Computed values

r2SCAN+rVV10 gives Fr2MnTiS4 (Fddd, orthorhombic) a main component V_zz of the EFG tensor at Fr of 14.0 ×10²¹ V/m², a Fr quadrupolar asymmetry parameter η_Q of 0.66, a main component V_zz of the EFG tensor at Mn of -3.85 ×10²¹ V/m², a Mn quadrupolar asymmetry parameter η_Q of 0.23, a magnitude of the Mn quadrupole coupling constant of 30.7 MHz and a highest zero-field quadrupole resonance frequency of the Mn nuclei of 9.13 MHz.